Simulation summary

Formula; Symmetry; Case; Method; Theoretical smallest direct gap [eV]
H2HfTeO6; R-3, No. 148; -; HSE06@PBE; 4.275
Ba2ZrTiO6; Fm-3m; at 7.5 GPa; GW (G0W0@PBE); 3.821